Simulation summary

* SiH2(NMe2)2 adsorbed on bare anatase TiO2(101), coverage 0.86 per nm², intact: r2SCAN+rVV10 in VASP (remark: not checked against measurements; partly dissociated, with a bond stretched by over 18%) E_ads (negative for stable adsorption) -1.63 eV